Simulation summary

When Si2CP4 (space group Aea2) (+3.6% shear strain between [010] and [100]) is calculated with PET-MAD-S 1.6 (machine-learned potential), the E_strained − E_unstrained is -0.010 meV per atom and the shearing stress (τ) is 0.037 GPa.

When Ga3AlPSb3 (space group R3m) (+1% biaxial strain in the (0001) plane, other dimensions held) is calculated with PET-OMAD-S (machine-learned potential), the E_strained − E_unstrained is 2.103 meV per atom and the mean in-plane stress σ∥ (positive = tensile) is 1.239 GPa.